DFT results

[DFT-r2SCAN] VCrAlC (space group P-3m1, no. 164): shear modulus = 130 GPa, elastic modulus = 308 GPa
[r2SCAN+rVV10] CaCdSn2As4 (space group I-4, no. 82): shear modulus = 13 GPa, elastic modulus = 36 GPa
[DFT-r2SCAN] Pd3Ge (space group I4/mcm, no. 140): shear modulus = 48 GPa, elastic modulus = 131 GPa
[DFT-r2SCAN] WIr7 (space group Fm-3m, no. 225): shear modulus = 243 GPa, elastic modulus = 600 GPa
[DFT-r2SCAN] Pd3S8 (space group R-3): shear modulus = 21 GPa, elastic modulus = 58 GPa
[DFT-r2SCAN] Mn5Co6Al (space group P-3m1, no. 164): shear modulus = 126 GPa, elastic modulus = 314 GPa
[DFT-r2SCAN] ZrMnSi2 (space group Immm, no. 71): shear modulus = 111 GPa, elastic modulus = 262 GPa
[DFT-r2SCAN] ZrTaSi (space group I4/mmm, no. 139): shear modulus = 74 GPa, elastic modulus = 192 GPa